DFT results

[WC] SrScCuTe₃ (Cmcm, No. 63) (remark: doubtful: the gap is so narrow that the bands may be inverted): hole eff. mass (directional harmonic avg.) = 0.254 m₀
[LDA] SrY₂F₈ (C2, No. 5) (remark: doubtful): hole eff. mass (directional harmonic avg.) = 2.659 m₀
[rVV10] ordered In₀.₅Ga₀.₅S₀.₅Se₀.₅ (P3m1, No. 156) (remark: doubtful: the gap is so narrow that the bands may be inverted): hole eff. mass (directional harmonic avg.) = 0.236 m₀
[PBEsol] ZnCd4Se4S (I-4): hole eff. mass (directional harmonic avg.) = 0.173 m₀, 50th-percentile optical transition energy = 4.713 eV, formation energy referenced to the I4̄ phases of ZnCd₄Se₅ and ZnCd₄S₅ = 2.524 meV/atom
[mBJ] Hg₄TeSO₈ (P2, No. 3): hole eff. mass (directional harmonic avg.) = 0.770 m₀
[rVV10] ZrSe2 (R-3m), sheet, 2 layers: hole eff. mass (directional harmonic avg.) = 0.184 m₀
[rev-vdW-DF2] ordered GaSe₀.₅S₀.₅ (Imm2, No. 44): hole eff. mass (directional harmonic avg.) = 0.298 m₀
[rSCAN] Al₂BP₂As (I4̄m2, No. 119): hole eff. mass (directional harmonic avg.) = 0.300 m₀
[LDA] RbNaCdO₂ (C2/c, No. 15): hole eff. mass (directional harmonic avg.) = 1.028 m₀
[PBEsol] Ba4Ca5Se3Te6 (C2): hole eff. mass (directional harmonic avg.) = 0.372 m₀, formation energy referenced to the P3̄m1 phases of Ca₃SeTe₂ and Ba₃SeTe₂ = 48.32 meV/atom
[MS0] Li₂SeI₆ (R3̄, No. 148): hole eff. mass (directional harmonic avg.) = 0.726 m₀
[PBEsol] Rb2ZrBr3Cl3 (Fmm2) (remark: doubtful): hole eff. mass (directional harmonic avg.) = 0.995 m₀
[PBEsol] K₅AuO₂Te (P4/mmm, No. 123): hole eff. mass (directional harmonic avg.) = 1.840 m₀, shear modulus (VRH average) = 11.79 GPa, Hill Young's modulus EH = 30.49 GPa, C11 = 44.85 GPa, C12 = 8.55 GPa, C13 = 14.78 GPa
[GLLB-SC] Sc₂S₃ (P3̄m1, No. 164), nanosheet, 1-layer (remark: doubtful): hole eff. mass (directional harmonic avg.) = 0.422 m₀
[MS0] PoBiBr (P3m1, No. 156), nanosheet, 2-layer stack: hole eff. mass (directional harmonic avg.) = 0.939 m₀
[LDA] Sc₂SbAsS₆ (Pm, No. 6): hole eff. mass (directional harmonic avg.) = 0.785 m₀, shear modulus (VRH average) = 21.66 GPa, Hill Young's modulus EH = 55.63 GPa, Γ-point frequency of the computational cell's topmost phonon branch = 345.3 cm⁻¹, isotropic Poisson ratio (VRH) = 0.284
[r²SCAN+SOC] Ca2BiF (P21/c): hole eff. mass (directional harmonic avg.) = 0.256 m₀
[r2SCAN] K4ICl3 (Pm-3m): hole eff. mass (directional harmonic avg.) = 1.371 m₀, shear modulus (VRH average) = 8.84 GPa, Hill Young's modulus EH = 22.43 GPa, formation energy referenced to the Fm3̄m phases of KCl and KI = 48.99 meV/atom, isotropic Poisson ratio (VRH) = 0.269, aggregate compressional wave velocity VP = 3.490 km/s
[r²SCAN+rVV10] FeBi₂HfO₆ (P2₁/c, No. 14): hole eff. mass (directional harmonic avg.) = 5.464 m₀, maximum local spin moment = 3.545 Bohr magnetons
[MS0] NaLiTiF₆ (P312, No. 149) (remark: doubtful): hole eff. mass (directional harmonic avg.) = 3.283 m₀
[rev-vdW-DF2] InGaS₃ (Cmc2₁, No. 36), nanosheet, 2-layer stack: hole eff. mass (directional harmonic avg.) = 1.573 m₀
[r2SCAN] CuAg₃Sn₂S₄Se₂ (P1, No. 1) (remark: doubtful: the gap is so narrow that the bands may be inverted): hole eff. mass (directional harmonic avg.) = 0.170 m₀
[mBJ] Pb₂ZrSnO₆ (R3, No. 146): hole eff. mass (directional harmonic avg.) = 1.129 m₀
[PBEsol] Ca₄BiTe₂Br (I4/mmm, No. 139): hole eff. mass (directional harmonic avg.) = 0.399 m₀, shear modulus (VRH average) = 22.20 GPa, Hill Young's modulus EH = 55.17 GPa, C11 = 88.65 GPa, C12 = 12.85 GPa